Simulation summary

regular C-C bond with added 2 H near the interface of SiO2 on the polar faces of 4H-SiC (model 4), 1.1 Å from the SiO2/4H-SiC(0001) Si-face interface (interface 1), on the 4H-SiC side; DFT-r2SCAN (remark: one site in one model; a metastable level in HSE06; the defect moves or rebonds away from this site; the same calculation in HSE06 missed its lab check); (+2/+1) charge transition level above the VBM of 4H-SiC: 0.58 eV
MoCl5/Si(100)-(2×1) with NH2 and H on opposite ends of each dimer and every NH2 on the same side of the row, molecularly adsorbed at 0.85 per nm²; HSE06-D3//r²SCAN+rVV10 (remark: not checked against measurements; partly dissociated, with a bond stretched by over 18%; a bond of the surface opens); E_ad (negative values indicate attraction to the surface): -2.56 eV
uncoated Cu2O(111) substrate, ordered monolayer of the carboxylic acid C12H24O3 (R-COOH → RCOO* + H*, R = 11-hydroxyundecyl, H* on a surface anion), 3.23 × 10¹⁴ molecules/cm², 1 per cell; r²SCAN+rVV10 on rev-vdW-DF2 geometries (remark: this kind of calculation missed its lab check; such changes were mostly too negative; a non-stoichiometric surface may be more stable; protons moved, so the layer isn't quite the equation's product; includes a rearrangement of the surface); work function shift ΔΦ on coating (vacuum-level step, excluding band bending): -1.18 eV
a vacancy of O at the 180° domain wall on (010) in polar orthorhombic (Pca21) HfO2, with the tetragonal pattern reversed and the polar layers in register, which is locally Pbca, charge 0, defect at (0.25, 0.75, 0.25) of the non-polar parent's cell, 3-fold O site, one defect per 106 Å² of wall, wall moving with oxygen crossing the cation plane; r²SCAN+rVV10 (remark: not checked against measurements); energy barrier for the domain wall to step through the defect in the easier direction: 1.333 eV; migration barrier for the domain-wall step through the defect, harder direction: 1.392 eV; overall energy barrier for the domain wall to pass the defect, easier direction: 1.611 eV; largest overall uphill energy for the domain wall to get past the defect, harder of the two directions: 1.624 eV; total barrier to moving the same area of domain wall with no defect present: 1.570 eV
rock-salt magnesia, O self-interstitial, charge 0, atom: O with 6 Mg at 2.05 to 2.17 Å and 1 O at 2.53 Å, 3.7 Å from the defect; HSE06 ΔSCF on r²SCAN geometries (remark: such values missed their lab check); binding-energy shift of the O 1s photoemission peak from its position in the defect-free material: -0.24 eV
a free-standing (111) film of 5 cation layers cut from polar orthorhombic (Pca21) Hf0.5Zr0.5O2, polar axis c, Hf and Zr in alternate planes, with 2 H2O taken up on each face and 1 × (H⁺ taken off on the positive face and H⁺ added on the negative face) per 45 Å² cell; r²SCAN+rVV10 (remark: not checked against measurements); d_avg(OH–cation) for 2-fold coordination at the negative polar surface: 2.14 Å; mean Bader charge on OH bonded to 2 cations at the negative polar face: -0.69 e; d_avg(OH–cation) for 3-fold coordination at the negative polar surface: 2.27 Å; mean Bader charge on OH bonded to 3 cations at the negative polar face: -0.69 e
4H-SiC(0001) with bilayer-height steps and H termination away from the reaction site, reaction NH3(g) → NH2* + H* (dissociative adsorption) at two neighbouring atoms of a step's edge (bare C and bare C), 2.62 nm² simulation cell; r²SCAN+rVV10 (remark: this method missed its lab check on barriers; a spin crossing wasn't calculated); ΔE‡ (from the adsorbed state): 0.23 eV; transition-state energy relative to the separated reactants: -0.89 eV; activation energy of the reverse reaction: 1.80 eV
GaN (P63mc), inversion domain boundary of the type IDB* on (10-10), under 2% tensile biaxial strain in the plane, repeated every 30 Å; HSE06 on r²SCAN geometries (remark: not checked against measurements); calculated E_g without the fault: 2.850 eV
α-AlF3(01-12) with one added AlF3 unit, reaction Al(CH3)2* + F* + CH4(g) → Al(CH3)3* + HF(g) at the added Al atom (originally bonded to 5 F), 1.92 nm² cell; HSE06-D3(BJ)//r²SCAN+rVV10 (remark: not checked against measurements; a state may be metastable); energy change on ligand uptake: 2.85 eV
low-density amorphous structure of InGaZnO4 at 5.53 grams per cubic centimetre, Zn atom (bonded to 4 O; to 5 O without the defect; 3.73 Å from the defect) at an O vacancy holding one H (charge -1; as H on metal; the missing O was bonded to 4 In; nearest metals In at 1.9 Å, In at 2.0 Å, In at 2.5 Å, In at 2.7 Å and Ga at 3.6 Å); DFT-r2SCAN (remark: not checked against measurements; a learned potential made the glass; metals trap two of the electrons, and in HSE06 such forms are almost never as stable as charge +1; includes a lasting rearrangement of the glass; without the cell's charged background, about 0.2 eV higher per unit of positive charge; with the core hole its sign may differ); initial-state ΔBE(Zn 1s) vs. the Zn mean in the defect-free film: -0.41 eV; Zn 1s binding energy shift in the initial-state approximation, relative to the same atom without the defect: -0.02 eV
one O2 on free-standing 1L h-BN with a ring hexavacancy (6 edge atoms, one H each); RPBE-D3(0) on r²SCAN+rVV10 geometries (remark: r2SCAN+rVV10 missed its lab check on the few such cases measured; the molecule can also react with the sheet; partly strain, at r2SCAN+rVV10's lattice constant); potential energy at the permeation saddle point relative to infinite gas–sheet separation: 0.87 eV; energy difference between the permeation transition state and the physisorbed state: 0.97 eV
gaseous CH3C(O)CHC(CF2)OH; ωB97M-V//ωB97X-D3(BJ) (remark: not checked against measurements); AIE: 7.98 eV
Cl at the Σ3(111)[1-10] coherent twin boundary in fcc Cu, replacing Cu, 3.01 solute atoms per nm²; r²SCAN + Landauer transport (remark: this method missed its lab check on pure metals' clean boundaries; the solute hardly binds there; the solute's site lies off the boundary plane; may not be converged); RA_doped − RA_clean: 0.477 fΩ m²; Sharvin-corrected specific resistance: 0.502 fΩ m²; R̄: 35.9 %; G/A (Landauer): 0.7148 ×10¹⁵ S/m²
the reaction CH3N(CH3)CH2CH2NCH3* → CH3N(CH3)CH2CHNCH3* + H* on Si-terminated CoSi2(111); harmonic transition-state theory on r²SCAN+rVV10//rev-vdW-DF2 (remark: the same calculation in rev-vdW-DF2 missed its lab check on barriers); log10 of the forward rate coefficient in s⁻¹ at 200 °C: 5.1; log10 of the forward rate coefficient in s⁻¹ at 300 °C: 6.6; log10 of the forward rate coefficient in s⁻¹ at 400 °C: 7.7; log10 of the backward rate constant in site⁻¹ s⁻¹ at 300 °C and unit coverages: 5.6
amorphous InZnO_x (In/Zn = 1/3), In atom (neighbours O at 2.14, 2.18, 2.19, 2.21, 2.24 and 2.62 Å; nearest metal Zn at 3.14 Å), pristine structure from quench run 2; HSE06 ΔSCF on r²SCAN geometries (remark: not checked against measurements; a learned potential made the glass); In 3d binding energy relative to the average for indium in the defect-free film: 0.15 eV
delta′-NbN (P63/mmc); RPBE//rev-vdW-DF2 (remark: not checked against measurements); E_f: -0.93 eV per atom; vs expt.: NbN (ε, hexagonal, P63/mmc): formation enthalpy -234 kJ/mol